First-principles data

At the RPBE//r2SCAN+rVV10 level, the etch step (*Ge)2(*GeCl)GeCl + HCl(g) → (*Ge)2GeCl2 + *GeHCl (HCl breaking the Ge-Ge dimer bond) on germanium (100)-(2×1) with a single chlorine on each dimer atom (surface area of 1.28 nm² per cell) (remark: not checked against measurements) shows a pre-reaction adsorption energy, negative for a bound state of 0.05 eV and a reaction energy referenced to the separated reactants of 1.02 eV.

At the rev-vdW-DF2//r2SCAN+rVV10 level, the etch step (*Si)2(*SiF)Si• + XeF2(g) → (*Si)2(*SiF)SiF + XeF(g) (the dangling bond taking F from XeF2) on silicon (100) surface in the 2×1 reconstruction with one fluorine atom at each end of every dimer (simulation cell of 1.18 nm²) (remark: not checked against measurements) shows a pre-reaction adsorption energy (negative = favorable) of -0.54 eV, an energy of reaction for infinitely separated reactants and products of -2.87 eV, an energy change on forming the adsorbed products from the separated reactants of -2.98 eV and an energy required to desorb the volatile reaction product of 0.11 eV.

At the ωB97M-V//r2SCAN+rVV10 level, the reaction N-H* + Hf(NEtMe)4 → N-Hf(NEtMe)3* + HNEtMe (first ligand exchange) on α-cristobalite SiO2(101) at a coverage of 4.9 NH2 nm⁻² (A = 1.63 nm² per surface cell) (remark: not checked against measurements; the surface is metastable, as it has a lower form) shows an adsorption energy prior to reaction, negative for binding of -1.02 eV, an E_rxn (separated products vs. separated reactants) of -0.79 eV, an overall reaction energy at the best site found, separated reactants to separated products of -1.00 eV, a pre-desorption reaction energy, from separated reactants to adsorbed products of -1.11 eV and an energy cost of desorbing the gaseous product from the surface of 0.32 eV.

At the RPBE//r2SCAN+rVV10 level, the etch step (*Si)GeF3 + F2(g) → *SiF + GeF4(g) (F2 breaking the last Ge-Si back bond; once the site has reacted with 2 F2) on Si0.5Ge0.5(100)-(2×1) with one F per dimer atom (initial bond lengths at one Ge site: Ge–F 1.70, 1.74, 1.75 Å, Ge–Si 2.38 Å, cell area 1.22 nm²) (remark: not checked against measurements; one random arrangement of the alloy) shows a pre-reaction adsorption energy, negative for a bound state of 0.07 eV and a reaction energy at infinite separation of both reactants and products of -6.62 eV.

At the ωB97M-V//r2SCAN+rVV10 level, the reaction N-H* + W(NtBu)2(NMe2)2 → N-W(NtBu)2(NMe2)* + HNMe2 (first ligand exchange) on β-Si3N4(0001) terminated with 6.0 NH2 and 6.0 NH groups per nm² (A = 1.50 nm² per surface cell) (remark: not checked against measurements) shows an adsorption energy prior to reaction, negative for binding of -0.90 eV, an E_rxn (separated products vs. separated reactants) of -0.72 eV, an overall reaction energy at the best site found, separated reactants to separated products of -0.80 eV, a pre-desorption reaction energy, from separated reactants to adsorbed products of -0.74 eV and an energy cost of desorbing the gaseous product from the surface of 0.02 eV.

At the RPBE//r2SCAN+rVV10 level, the ligand transfer F* + Hacac → acac* + HF, which hands acac to a top Mg atom (originally bonded to 5 F) on (110) MgF2 (surface area of 1.58 nm² per cell) (remark: not checked against measurements) shows a pre-reaction adsorption energy, negative for a bound state of -0.47 eV, an energy of the adsorbed product state with respect to the separated reactants of 1.04 eV and a reaction energy from the separated reactants to the separated products, in the surface's lowest form found of 0.40 eV.

At the HSE06-D3(BJ)//r2SCAN+rVV10 level, the reaction HfCp(NMe2)3 → Hf(C5H5)(NMe2)2* + NMe2* (dissociative adsorption) on bare monoclinic HfO2(-111) (1.31 nm² cell) (remark: not checked against measurements; a more strongly bound state lies off this path) shows an adsorption energy prior to reaction, negative for binding of -3.03 eV.

At the rev-vdW-DF2//r2SCAN+rVV10 level, the ligand transfer Cl* + H(Me2amd) → Me2amd* + HCl (Me2amd = N,N'-dimethylacetamidinate), which hands Me2amd to a top Cu atom (originally bonded to 4 Cl) on (001) CuCl2 (surface area of 1.67 nm² per cell) (remark: not checked against measurements; a lower magnetic state may exist; its electronic state is in doubt) shows a pre-reaction adsorption energy, negative for a bound state of -0.76 eV.

According to HSE06-D3(BJ)//r2SCAN+rVV10, the reaction N2H4(g) → NH2* + NH2* (dissociative adsorption; NH2 goes to the Ga rest atom and NH2 to the Ga adatom) at an adatom and the nearest rest atom (bare Ga and bare Ga) on 2×2 Ga adatom structure of clean GaN(0001) (A = 1.05 nm² per surface cell) (remark: not checked against measurements) has an adsorption energy prior to reaction, negative for binding of -1.90 eV and an energy of reaction, from isolated reactants to product of -3.86 eV.

According to r2SCAN+rVV10, the reaction SiHCl(g) + H* → SiH2Cl* (insertion in a surface bond) at a surface C atom at a step's edge on H-saturated 4H-SiC(0001) with single-bilayer steps (A = 2.62 nm² per surface cell) (remark: not checked against measurements) has an adsorption energy prior to reaction, negative for binding of -0.70 eV and an energy of reaction, from isolated reactants to product of -2.00 eV.

According to HSE06-D3(BJ)//r2SCAN+rVV10, the reaction OH* + EtSH → SEt* + H2O (surface group's replacement) on hydroxylated (-111) surface of monoclinic ZrO2, bearing 4.5 bridging OH groups per square nanometre (A = 1.33 nm² per surface cell) (remark: not checked against measurements) has an adsorption energy prior to reaction, negative for binding of -1.04 eV.

At the HSE06-D3(BJ)//r2SCAN+rVV10 level, the etch step Br2(g) → Br and Br, at the surface (Br2 breaking its Br-Br bond) on clean anatase TiO2(001) (surface area of 1.28 nm² per cell) (remark: not checked against measurements) shows a pre-reaction adsorption energy, negative for a bound state of -1.13 eV.